Pd2AgAu3In3 (P-62m) by DFT (r2SCAN) -> ε_2 at 3 eV excluding the intraband (Drude) term 9.9, ε_2 at 5 eV excluding the intraband (Drude) term 5.6
VPdAl2 (P4/mmm) by DFT (r2SCAN) -> ε_2 at 0.5 eV excluding the intraband (Drude) term 27, ε_2 at 0.75 eV excluding the intraband (Drude) term 28, ε_2 at 1 eV excluding the intraband (Drude) term 27, ε_2 at 1.25 eV excluding the intraband (Drude) term 34, ε_2 at 1.5 eV excluding the intraband (Drude) term 32, ε_2 at 2 eV excluding the intraband (Drude) term 26
TmNi₁₀Si₂ (P4/nmm) by DFT (r2SCAN) -> ε_2 at 3 eV excluding the intraband (Drude) term 12, ε_2 at 5 eV excluding the intraband (Drude) term 5.9
La₅BiTe₄ (I4/mmm) by r2SCAN+rVV10 -> ε_2 at 3 eV excluding the intraband (Drude) term 4.5, ε_2 at 5 eV excluding the intraband (Drude) term 10
LuSn₂ (Cmcm) by DFT (r2SCAN) -> ε_2 at 0.5 eV excluding the intraband (Drude) term 71, ε_2 at 0.75 eV excluding the intraband (Drude) term 54, ε_2 at 1 eV excluding the intraband (Drude) term 39, ε_2 at 1.25 eV excluding the intraband (Drude) term 27, ε_2 at 1.5 eV excluding the intraband (Drude) term 26, ε_2 at 2 eV excluding the intraband (Drude) term 20
MnCoCuZn (F4̄3m) by DFT (r2SCAN) -> ε_2 at 0.5 eV excluding the intraband (Drude) term 7.5, ε_2 at 0.75 eV excluding the intraband (Drude) term 10, ε_2 at 1 eV excluding the intraband (Drude) term 16, ε_2 at 1.25 eV excluding the intraband (Drude) term 18, ε_2 at 1.5 eV excluding the intraband (Drude) term 25, ε_2 at 2 eV excluding the intraband (Drude) term 15
CaIn₆Sn (P4/mmm) by DFT (r2SCAN) -> ε_2 at 0.5 eV excluding the intraband (Drude) term 151, ε_2 at 0.75 eV excluding the intraband (Drude) term 93, ε_2 at 1 eV excluding the intraband (Drude) term 77, ε_2 at 1.25 eV excluding the intraband (Drude) term 58, ε_2 at 1.5 eV excluding the intraband (Drude) term 37, ε_2 at 2 eV excluding the intraband (Drude) term 20
YSc₂RhAl₃Si₂ (Amm2) by DFT (r2SCAN) -> ε_2 at 3 eV excluding the intraband (Drude) term 16, ε_2 at 5 eV excluding the intraband (Drude) term 8.6
ScRuRh₂B (P4/mmm) by DFT (r2SCAN) -> ε_2 at 0.5 eV excluding the intraband (Drude) term 26, ε_2 at 0.75 eV excluding the intraband (Drude) term 37, ε_2 at 1 eV excluding the intraband (Drude) term 22, ε_2 at 1.25 eV excluding the intraband (Drude) term 19, ε_2 at 1.5 eV excluding the intraband (Drude) term 14, ε_2 at 2 eV excluding the intraband (Drude) term 22
La6ZnGe (I4/mmm) by DFT (r2SCAN) -> ε_2 at 3 eV excluding the intraband (Drude) term 11, ε_2 at 5 eV excluding the intraband (Drude) term 4.5
La₂NiPd (Amm2) by DFT (r2SCAN) -> ε_2 at 3 eV excluding the intraband (Drude) term 12, ε_2 at 5 eV excluding the intraband (Drude) term 6.7
BaMg4Ge2 (P42/mnm) by DFT (r2SCAN) -> ε_2 at 0.5 eV excluding the intraband (Drude) term 38, ε_2 at 0.75 eV excluding the intraband (Drude) term 26, ε_2 at 1 eV excluding the intraband (Drude) term 19, ε_2 at 1.25 eV excluding the intraband (Drude) term 24, ε_2 at 1.5 eV excluding the intraband (Drude) term 24, ε_2 at 2 eV excluding the intraband (Drude) term 23
W2RhPt6 (C2/m) by DFT (r2SCAN) -> ε_2 at 3 eV excluding the intraband (Drude) term 23, ε_2 at 5 eV excluding the intraband (Drude) term 8.2
Hf₂Zn₂Al (P4/mbm) by DFT (r2SCAN) -> ε_2 at 0.5 eV excluding the intraband (Drude) term 48, ε_2 at 0.75 eV excluding the intraband (Drude) term 23, ε_2 at 1 eV excluding the intraband (Drude) term 24, ε_2 at 1.25 eV excluding the intraband (Drude) term 31, ε_2 at 1.5 eV excluding the intraband (Drude) term 30, ε_2 at 2 eV excluding the intraband (Drude) term 20
ScRuZn (I4mm) by DFT (r2SCAN) -> ε_2 at 0.5 eV excluding the intraband (Drude) term 1.5, ε_2 at 0.75 eV excluding the intraband (Drude) term 4.7, ε_2 at 1 eV excluding the intraband (Drude) term 11, ε_2 at 1.25 eV excluding the intraband (Drude) term 22, ε_2 at 1.5 eV excluding the intraband (Drude) term 21, ε_2 at 2 eV excluding the intraband (Drude) term 20
BaMg₄Ag₂ (R3̄m) by DFT (r2SCAN) -> ε_2 at 3 eV excluding the intraband (Drude) term 3.9, ε_2 at 5 eV excluding the intraband (Drude) term 1.8
Sc₄HfRh₅ (P4/mmm) by DFT (r2SCAN) -> ε_2 at 0.5 eV excluding the intraband (Drude) term 59, ε_2 at 0.75 eV excluding the intraband (Drude) term 36, ε_2 at 1 eV excluding the intraband (Drude) term 27, ε_2 at 1.25 eV excluding the intraband (Drude) term 21, ε_2 at 1.5 eV excluding the intraband (Drude) term 16, ε_2 at 2 eV excluding the intraband (Drude) term 10
La5Al2 (Ibam) by DFT (r2SCAN) -> ε_2 at 3 eV excluding the intraband (Drude) term 10, ε_2 at 5 eV excluding the intraband (Drude) term 5.4
Mg₅Pd₂AuIn₂ (P4/mbm) by DFT (r2SCAN) -> ε_2 at 3 eV excluding the intraband (Drude) term 5.7, ε_2 at 5 eV excluding the intraband (Drude) term 2.7
Au₅AlBi (P4/mmm) by DFT (r2SCAN) -> ε_2 at 0.5 eV excluding the intraband (Drude) term 122, ε_2 at 0.75 eV excluding the intraband (Drude) term 84, ε_2 at 1 eV excluding the intraband (Drude) term 60, ε_2 at 1.25 eV excluding the intraband (Drude) term 30, ε_2 at 1.5 eV excluding the intraband (Drude) term 21, ε_2 at 2 eV excluding the intraband (Drude) term 12
Y2Rh5InAl2 (P4/mbm) by DFT (r2SCAN) -> ε_2 at 3 eV excluding the intraband (Drude) term 9.4, ε_2 at 5 eV excluding the intraband (Drude) term 9.8
CaAl₃Si (I4mm) by DFT (r2SCAN) -> ε_2 at 3 eV excluding the intraband (Drude) term 26, ε_2 at 5 eV excluding the intraband (Drude) term 5.2
Mg2Ru2Sn (P4/mbm) by DFT (r2SCAN) -> ε_2 at 0.5 eV excluding the intraband (Drude) term 26, ε_2 at 0.75 eV excluding the intraband (Drude) term 18, ε_2 at 1 eV excluding the intraband (Drude) term 16, ε_2 at 1.25 eV excluding the intraband (Drude) term 16, ε_2 at 1.5 eV excluding the intraband (Drude) term 13, ε_2 at 2 eV excluding the intraband (Drude) term 17
AgSeF₆ (P312) by DFT (r2SCAN) -> ε_2 at 3 eV excluding the intraband (Drude) term 0.00, ε_2 at 5 eV excluding the intraband (Drude) term 1.2